r2SCAN gives CaTiB4 [P6/mmm] an E<sub>form</sub> of -0.66 eV/atom.

GAM predicts that InBiBa<sub>2</sub>S<sub>5</sub> [Cmc2<sub>1</sub>, No. 36] has an E<sub>form</sub> of -1.09 eV/atom.

MACE-MPA-0 (machine-learned potential) gives NbTa<sub>2</sub>AsP<sub>2</sub> [Amm2, No. 38] an E<sub>form</sub> of -0.80 eV/atom.

TM gives wurtzite-stannite copper zinc silicon selenide (remark: doubtful: it includes the strain energy of another functional's geometry) an E<sub>form</sub> of -0.31 eV/atom.

RPA@r2SCAN predicts that AlZrCN [R3m] has an E<sub>form</sub> of -0.91 eV/atom.

PBEsol gives Ga<sub>3</sub>BP<sub>3</sub>Sb [Amm2, No. 38] an E<sub>form</sub> of 0.01 eV/atom.

r2SCAN gives stannite SnCdAg<sub>2</sub>S<sub>4</sub> an E<sub>form</sub> of -0.47 eV/atom. In experiments on SnCdAg2S4 (phase not stated), the formation enthalpy is -383.3 kJ/mol (298 K).

r2SCAN gives VNbP2 [P-3m1] an E<sub>form</sub> of -0.95 eV/atom.

RPA@PBEsol predicts that NiFeMn [Imm2, No. 44] (remark: doubtful: it includes the strain energy of another functional's geometry) has an E<sub>form</sub> of 0.01 eV/atom.

r2SCAN gives Sc4In2N [I4/mmm] an E<sub>form</sub> of -0.95 eV/atom.

SevenNet-0 (machine-learned potential) predicts that Y<sub>2</sub>MgSiO<sub>6</sub> [I4/m, No. 87] has an E<sub>form</sub> of -3.12 eV/atom.

r2SCAN+D3(BJ) gives magnesium indium sulfide [I-42m, No. 121] (remark: doubtful: it includes the strain energy of another functional's geometry) an E<sub>form</sub> of -1.07 eV/atom.

LDA gives IrSc<sub>2</sub> [I4/mmm, No. 139] an E<sub>form</sub> of -0.69 eV/atom.

HSE06 predicts that AlB<sub>2</sub>PAs<sub>2</sub> [Imm2, No. 44] has an E<sub>form</sub> of -0.23 eV/atom.

rVV10 gives Sn<sub>3</sub>Zr<sub>2</sub>S<sub>7</sub>Se<sub>3</sub> [P3m1, No. 156] an E<sub>form</sub> of -0.88 eV/atom.

HSE06 predicts that Ga<sub>2</sub>PdCaSi [Imm2, No. 44] (remark: doubtful: it includes the strain energy of another functional's geometry) has an E<sub>form</sub> of -0.63 eV/atom.

PBEsol predicts that CoTi<sub>5</sub> [Cmmm, No. 65] has an E<sub>form</sub> of -0.13 eV/atom.

SCAN gives GaYSe<sub>2</sub> [R-3m, No. 166] (remark: doubtful: it includes the strain energy of another functional's geometry) an E<sub>form</sub> of -1.39 eV/atom.

LDA gives SnTi<sub>3</sub>C [Pm-3m, No. 221] an E<sub>form</sub> of -0.69 eV/atom.

BLYP gives Au<sub>2</sub>PtPdCa<sub>4</sub>P<sub>4</sub> [Imm2, No. 44] (remark: doubtful: it includes the strain energy of another functional's geometry) an E<sub>form</sub> of -1.01 eV/atom.

LDA gives W<sub>3</sub>RuO<sub>8</sub> [Immm, No. 71] an E<sub>form</sub> of -2.27 eV/atom.

r2SCAN predicts that TiSi<sub>3</sub>C<sub>4</sub> [P-4m2, No. 115] has an E<sub>form</sub> of -0.26 eV/atom.

HSE06 gives Zn<sub>2</sub>Ni<sub>3</sub>La [Cmmm, No. 65] an E<sub>form</sub> of -0.32 eV/atom.

r2SCAN gives AgNb<sub>2</sub>C [P6<sub>3</sub>/mmc, No. 194] an E<sub>form</sub> of -0.30 eV/atom.